Calculated properties

PET-OMAD-S (machine-learned potential) predicts that hexagonal close-packed strontium has an isotropic shear modulus μ (Hill approximation) of 6.19 GPa, a polycrystalline Young's modulus (Hill) of 15.79 GPa, an energy relative to fcc of 5.77 meV per atom, a VRH Poisson's ratio of 0.276, a longitudinal sound speed in the polycrystalline material of 2.675 km s⁻¹ and a polycrystalline transverse sound velocity of 1.489 km s⁻¹. In experiments on Sr (Fm-3m), the shear modulus is 6.03 GPa, the Young's modulus is 15.7 GPa and the transverse speed of sound is 1520 m/s. In experiments on Sr (fcc, Fm-3m), the Poisson's ratio is 0.28 (polycrystal) and the longitudinal speed of sound is 2760 m/s (298 K).

PET-OMAD-S (machine-learned potential) gives CdInAsS [No. 160] an isotropic shear modulus μ (Hill approximation) of 20.47 GPa, a polycrystalline Young's modulus (Hill) of 54.68 GPa, a second-order elastic constant C11 of 90.29 GPa, a second-order elastic constant C12 of 41.74 GPa, a second-order elastic constant C13 of 35.54 GPa and a second-order elastic constant C33 of 93.58 GPa.

Stillinger-Weber (force field) gives Cd₃Hg₂Zn₃S₈ [No. 156] an isotropic shear modulus μ (Hill approximation) of 34.58 GPa, a polycrystalline Young's modulus (Hill) of 90.39 GPa, a second-order elastic constant C11 of 129.8 GPa, a second-order elastic constant C12 of 54.12 GPa, a second-order elastic constant C13 of 50.94 GPa and a second-order elastic constant C33 of 130.6 GPa.

SevenNet-l3i5 (machine-learned potential) gives Mn₂Fe₂In₃Ga [No. 69] (remark: not the ground state; doubtful: it relaxed to a cell whose proportions differ from the given one's by over 8%) an isotropic shear modulus μ (Hill approximation) of 27.53 GPa, a polycrystalline Young's modulus (Hill) of 76.00 GPa, a max. Γ phonon freq. (computed cell) of 252.0 cm^-1, a VRH Poisson's ratio of 0.381, a longitudinal sound speed in the polycrystalline material of 4.177 km s⁻¹ and a polycrystalline transverse sound velocity of 1.835 km s⁻¹.

PET-MAD-S 1.6 (machine-learned potential) predicts that La₄GeP [No. 123] has an isotropic shear modulus μ (Hill approximation) of 5.48 GPa, a polycrystalline Young's modulus (Hill) of 15.93 GPa, a second-order elastic constant C11 of 62.28 GPa, a second-order elastic constant C12 of 56.98 GPa, a second-order elastic constant C13 of 49.06 GPa and a second-order elastic constant C33 of 63.19 GPa.

PET-OMAD-S (machine-learned potential) predicts that Ta₃W₅ [No. 119] has an isotropic shear modulus μ (Hill approximation) of 85.47 GPa, a polycrystalline Young's modulus (Hill) of 230.1 GPa, a second-order elastic constant C11 of 363.3 GPa, a second-order elastic constant C12 of 191.9 GPa, a second-order elastic constant C13 of 193.7 GPa and a second-order elastic constant C33 of 356.3 GPa.

PET-OMat-S (machine-learned potential) predicts that Sc₄LiCu [No. 65] has an isotropic shear modulus μ (Hill approximation) of 26.58 GPa, a polycrystalline Young's modulus (Hill) of 68.46 GPa, a VRH Poisson's ratio of 0.288, a longitudinal sound speed in the polycrystalline material of 5.136 km s⁻¹, a polycrystalline transverse sound velocity of 2.804 km s⁻¹ and a Debye temperature ΘD from the average sound velocity of 340.2 K.

MACE-MPA-0+D3(BJ) (machine-learned potential) predicts that Sr₄AsBiO [No. 107] has an isotropic shear modulus μ (Hill approximation) of 26.03 GPa, a polycrystalline Young's modulus (Hill) of 65.12 GPa, a second-order elastic constant C11 of 80.93 GPa, a second-order elastic constant C12 of 31.11 GPa, a second-order elastic constant C13 of 21.94 GPa and a second-order elastic constant C33 of 80.82 GPa.